| crystal | space group | method | remark | net magnetic moment [μB per atom] |
|---|---|---|---|---|
| Ti3Mn3FePd9 | P-3m1 | r2SCAN meta-GGA | the magnetic order is undecided | 0.00 |
| Sr3Al5P | Amm2 | r2SCAN meta-GGA | - | 0.00 |
| Cu7PtO6 | C2/m | r²SCAN+U | - | 0.00 |
| Mn2Fe2Co | I4/mmm | r2SCAN meta-GGA | - | 0.00 |
| Sc2Fe3Ru | P6_3/mmc | r2SCAN meta-GGA | - | 1.04 |
| ruthenium trioxide | P2_1/c | r²SCAN+rVV10 | - | 0.00 |
| CuMnInO3 | R3m | r²SCAN+U | - | 0.00 |
| Sc2SbTe5 | Pm | r²SCAN+rVV10 | - | 0.00 |
| Zn2HfSnW2O12 | P21212 | r²SCANh | - | 0.00 |
| CuMgO2 | C2/m | r²SCAN+U | - | 0.00 |
| LaSc3O6 | P2_12_12_1 | r2SCAN meta-GGA | - | 0.00 |
| Cu5V2O10 | P21/c | r²SCAN+U | - | 0.00 |
| titanium monohydride | F-43m | r²SCAN+rVV10 | - | 0.00 |
| BaYCuO3 | P21/c | r2SCAN meta-GGA | - | 0.00 |
| NbNiSi | Cmcm | r2SCAN meta-GGA | the magnetic order is undecided | 0.00 |
| Ti2VCoZnSi | Pmmn | r2SCAN meta-GGA | the magnetic order is undecided | 0.00 |
| Li10Fe6V(PO4)8 | P1 | r²SCAN+U | the magnetic order is undecided | 0.09 |
| Nd2NiMnO6 | C2/m | r²SCAN+U | 4f moments left out | 0.50 |
| Li2SnV2O6 | Pnma | r²SCAN+U | - | 0.00 |
| wurtzite MgS | P63mc | r2SCAN meta-GGA | - | 0.00 |
| KNaMoO4 | Pnma | HSE06 hybrid DFT | - | 0.00 |
| LaThCo4B4 | F222 | r2SCAN meta-GGA | - | 0.00 |
| Si3BP5 | P6_3/mmc | r²SCAN+rVV10 | - | 0.00 |
| Nb2FeCo2Sb3 | R3m | r2SCAN meta-GGA | - | 0.00 |